First-principles data

With r2SCAN+rVV10, we obtain for the reaction Ge-Ge + NH3 → Ge-NH2 + H-Ge of one molecule with one Ge-Ge bond in amorphous phase of GeSe (at one 2.5 Å bond picked for a low transition state and for a low product, with the attacked Ge bonded to 3 Se and 1 Ge, and the leaving Ge to 4 Ge at angles of 82°, 107° and 112° to the bond, in the product) (remark: a learned potential made the glass) a distance from the attacked Ge to the leaving Ge of 3.70 Å, a distance from the attacked Ge to the molecule's N of 1.82 Å, a distance from the molecule's N to the transferred H of 4.38 Å and a distance from the leaving Ge to the transferred H of 1.56 Å.